Simulation summary

Compound, Symmetry, Theory, Result
LaRu3Ge2, P6/mmm, r²SCAN, maximum on-site magnetic moment 0.33 μ_B; magnetization 0.00 T; abs(P(EF)) 0.0 %; energy of the lowest non-ferromagnetic order relative to the ferromagnetic state -1 meV per magnetic atom
Li2BeOF2, R3m, PBE0, theoretical E_gap 10.28 eV